Calculated properties

monoclinic Ag<sub>3</sub>BiS<sub>4</sub> (C2/m)
functional: TASK
calculated band gap: 0.00 eV

trigonal Ba<sub>3</sub>P<sub>2</sub>O<sub>2</sub>Se<sub>6</sub> (P-3m1), +1.5% biaxial strain in the (0001) plane, other dimensions held
functional: r²SCAN
calculated smallest direct gap: 1.486 eV